Simulation summary

Crystal, Space group, Method, Volume [Å³/atom]
Ag3Pt2, "I4/mmm, No. 139", PBEsol, 16